Computed values

hydroxylated monoclinic HfO$_{2}$ ($\bar{1}$11) with terminal and bridging OH densities of 2.3 and 2.3 nm⁻² respectively, reaction O-H* + Si2H6 → O-SiH3* + SiH4 (first ligand exchange), 1.31 nm² supercell
functional: rev-vdW-DF2//r2SCAN+rVV10
remark: r2SCAN+rVV10 missed its lab check on barriers
E(TS) − E(adsorbed reactants): 0.77 eV
energy of the transition state with respect to the infinitely separated reactants: 0.13 eV
backward activation energy from the adsorbed product complex: 1.60 eV
effective activation barrier E$_{eff}$ (maximum height of any state above any preceding state, desorption included): 0.77 eV

AlN(10$\bar{1}$0) with all Al on-top sites singly occupied by OH and all N on-top sites by H, band of the bend of NH bonded to three Al (the higher in wavenumber of 2 such; one mode per cell) at the reacting site before the step O-H* + MoO2Cl2 → O-MoO2Cl* + HCl, cell area 0.9 nm²
functional: r2SCAN+rVV10
remark: not checked against measurements
per-cell infrared absorption intensity for light polarized normal to the surface: 0.0 km/mol

an O vacancy near the interface of SiO2 on the polar faces of Al0.25Ga0.75N, 5.9 Å into the amorphous SiO2 from interface 1, the metal face, (0001), of Al0.25Ga0.75N against SiO2, total charge 0, reaction: among the atoms of Si-Si + a free H atom, a step that forms Si-H
functional: r2SCAN
remark: one path at one site in one model; a more direct path may be much lower; a doubtful saddle; no saddle lies above both ends; not checked against measurements
transition-state energy referenced to the bare neutral site and an isolated H atom: -0.05 eV

alpha-quartz silica, C$_{O}$–Ge$_{Si}$ complex, lowest-energy configuration for each charge state
functional: HSE06
remark: not checked against measurements
(0/−) CTL above the VBM: 4.72 eV
d(E$_{T}$ − E$_{V}$)/dp, 0/-1 level: -16 meV/GPa
d(E$_{C}$ − E$_{T}$)/dp, 0/-1 level: 121 meV/GPa

gaseous GeMe2(OMe), name: methoxodimethylgermanium
functional: binary-encounter-Bethe (BEB) theory on G0W0 levels//ωB97X-D3(BJ)
remark: not checked against measurements
50 eV total electron ionisation (EI) cross-section: 14.4 Å²
70 eV total electron ionisation (EI) cross-section: 15.1 Å²
100 eV total electron ionisation (EI) cross-section: 14.6 Å²
200 eV total electron ionisation (EI) cross-section: 11.4 Å²
500 eV total electron ionisation (EI) cross-section: 6.65 Å²
1000 eV total electron ionisation (EI) cross-section: 4.01 Å²

4H-SiC (P63mc), Cl on C's site next to interstitial H, on the quasi-cubic site of C, net spin 1 μB at charge +1 and 0 μB at charge 0, in a metastable form at charge 0
functional: HSE06
remark: depends on the cell's size; such barriers missed their lab check, and real ones can be far lower
ΔE$_{b}$ for electron capture, q = +1 (classical, from potential energy curves along the configuration coordinate): 0.02 eV
Marcus barrier height for electron trapping at the defect with charge +1: 0.00 eV

tungsten vacancy close to the a-HfO$_{2}$/ML-WSe$_{2}$ interface, z = 3.2 Å into the ML WSe$_{2}$ from interface 1, site with 6 Se nearest neighbours
functional: HISS
remark: one site in one model; the carrier is trapped on other atoms nearby; not converged with the cell's size; a broken-symmetry spin state; the same calculation in HSE06 missed its lab check
U_eff = E(q+1) + E(q−1) − 2E(q) at q = -3: -0.24 eV

wurtzite gallium nitride (P6$_{3}$mc), Mn$_{Ga}$–Zn$_{Ga}$ complex, charge -1, spin 2, about Cs symmetry, nucleus: Ga with 4 N at 1.93 to 1.95 Å, 3.21 Å from the atom with the most spin, mean of 2 alike
functional: PBEsol on HSE06 geometries
remark: the isotropic part lacks core polarization
⁶⁹Ga isotropic hyperfine coupling: 18.9 MHz
dipolar hyperfine coupling T(⁶⁹Ga) (A∥ = A$_{iso}$ + 2T): 0.89 MHz